When Na2ZnSi2O6 [Fdd2, orthorhombic] is calculated with r²SCAN, the nearest-neighbour bond length d(Si–O) is 1.60 Å, the nearest-neighbour bond length d(Zn–O) is 1.93 Å and the nearest-neighbour bond length d(Na–O) is 2.26 Å.
We ran HSE on magnesium imide [P6/m, hexagonal] and found that its electronic dielectric constant is 2.91, its RI is 1.70, its double refraction is 0.048, its normal-incidence reflectance below the band gap is 0.068 and its electronic polarizability is 3.29 Å³ per formula unit.
When cadmium germanium nitride [I-42d, tetragonal] (at 300 K) is calculated with r²SCAN, the phonon frequency below which 50% of the heat is carried is 53 cm-1 and the phonon frequency below which 90% of the heat is carried is 113 cm-1.
When Cu2CdSiSe2S2 [C2] is calculated with r²SCAN, the largest linear electro-optic coefficient is 2.42 pm/V, the largest product of the cubed refractive index and the Pockels coefficient is 51.3 pm/V and the largest n³r divided by the dielectric constant along the field is 4.88 pm/V.
When Cs3VO(CO3)(O2)2 [Cm] is calculated with r²SCAN, the refractive index n for polarisation along θ = 53° from z, φ = 180° from x is 1.625, the refractive index for light polarized along the b axis is 1.630 and the refractive index n for polarisation along θ = 37° from z, φ = 0° from x is 1.636.
When BiI2Br [C2/m, monoclinic] (at 300 K) is calculated with r2SCAN+rVV10, the lattice thermal conductivity κ_L is 0.49 W m⁻¹ K⁻¹, the lattice thermal conductivity κ_l in the absence of isotopic disorder is 0.49 W m⁻¹ K⁻¹, the lattice thermal conductivity of a polycrystal with 100 nm grains is 0.42 W m⁻¹ K⁻¹, the lattice contribution to the thermal diffusivity is 0.49 mm²/s, the isochoric heat capacity per unit volume is 1.00 MJ/(m³ K) and the heat-capacity-weighted anharmonic linewidth (% of frequency) is 4.6.
We ran r2SCAN+U and HSE06 on MnAsO4·H2O [C2/c, monoclinic] and found that its electronic dielectric constant is 3.31, its ionic contribution to the dielectric constant is 4.10, its RI is 1.82, its double refraction is 0.188, its normal-incidence reflectance below the band gap is 0.085 and its electronic polarizability is 9.99 Å³ per formula unit.
When electrons in the conduction band of Sr6CaZr(BO3)6 [R-3, rhombohedral] is calculated with HSE06 + spin-orbit coupling (remark: The electrons are so heavy that they may hop rather than move in bands, which the calculation assumes), the Seebeck coefficient α for a doping density of 1e+18/cm³ at 900 K is -802 μV K⁻¹, the Seebeck coefficient α for a doping density of 1e+19/cm³ at 900 K is -603 μV K⁻¹, the Seebeck coefficient α for a doping density of 1e+20/cm³ at 900 K is -404 μV K⁻¹ and the Seebeck coefficient α for a doping density of 1e+21/cm³ at 900 K is -203 μV K⁻¹.